{"compound": "hexagonal Mn5Fe", "space_group": "P-6m2, No. 187", "method": "HSE06 hybrid DFT", "bulk modulus K [GPa]": 332}